Computed values

intermetallic Sc₄IrCo (P4/mmm, #123) | PBEsol | lowest Γ-point phonon frequency excluding acoustic modes (imaginary reported as negative): 55.72 cm⁻¹
Cu6InSn (P-6m2) | HISS | electronic DOS in a window of about ±0.2 eV centered on the Fermi energy: 0.227 states/eV per atom
HfTa₂S₂Se₄ (P3m1, #156) | TM | electronic DOS in a window of about ±0.2 eV centered on the Fermi energy: 0.614 states/eV per atom
K₂VCl₅Br (I4mm, #107), same cell size and shape as Tl₂VCl₅Br | HSE06 | theoretical band gap: 0.0 eV